Simulation summary

Within DFT (LDA), a neutral Se-on-Ga antisite (site 3 of 4) in In4Ga4SeTe7 [Pm] (32-atom cell, from the pure elements) (remark: doubtful: it includes the strain energy of another functional's geometry) is found to have an E_f of 1.5 eV. Within vdW-DF2, BaCaLaN2 [P2/m] is found to have a ΔEf of -1.0 eV atom⁻¹. The (010) surface of CaAuIn2 [Cmcm] (10.8 Å film) was studied in HISS+SOC, where its workfunction equals 3.3 eV. The (10-10) surface of GdAuSn [P63mc] (4.0 Å film) was studied in r2SCAN+SOC, where its workfunction equals 4.4 eV. Ge6SiC [R3m] was studied in DFT (r2SCAN), where its lattice parameter a equals 3.821 Å, its length of lattice vector c equals 37.41 Å, its mass density equals 5.011 g/cm³, its mean nearest-neighbour distance equals 2.246 Å and its minimum atomic pair distance r_min equals 1.889 Å. A neutral vacant La site (site 1 of 2) in La5GaTe8 [I-4] (28-atom cell, from the pure elements) was studied in DFT-PBEsol, where its E_f equals 5.6 eV. Within DFT-PBEsol, the (001) surface of MnCo2 [Cmcm] (7.8 Å film) (remark: doubtful) is found to have a theoretical bandgap of 0.0 eV. Within hybrid DFT (HSE06), Mg2HgSe3 [Cc] is found to have an average distance between Hg and its 4 nearest neighbours of 2.677 Å. Within r2SCAN-L, Fe2ZnAl [P4/mmm] is found to have a density of states within about 0.4 eV of the Fermi energy of 0.619 states/eV per atom, a spin polarization near EF of -47.19 % and a largest on-site spin moment of 2.267 Bohr magnetons. A neutral vacant Ta site (site 2 of 2) in HfTa4Nb2C7 [C2/m] (28-atom cell) was studied in DFT-PBEsol, where its density of states within about 0.4 eV of the Fermi energy equals 0.269 states/eV per atom. Within DFT (r2SCAN), Sb substituting for Sn in Sr4HgSn2 [R-3m] (1 in 8) is found to have a theoretical electronic gap between occupied and empty levels of 0.000 eV. Within DFT-PBEsol, Hf at the Co position in delafossite PdCoO2 (1 in 7) is found to have an energy of substitution of -4.8 eV.